Calculated properties

With r2SCAN, we obtain for AgAsO4 (space group #15) (remark: without LO-TO splitting) an ω_max(Γ) of 838 cm^-1.